DFT results

| Compound | Symmetry | Case | Theory | E_vac − E_F [eV] |
|---|---|---|---|---|
| Fe15Ge(111) surface | Cmmm | outermost layer Fe7Ge, subsurface 8 Fe | r2SCAN meta-GGA | 4.72 |
| Ni3Pt4Sn(101) surface | I4/mmm | outermost layer half a layer of Ni, subsurface Pt | r2SCAN meta-GGA | 4.86 |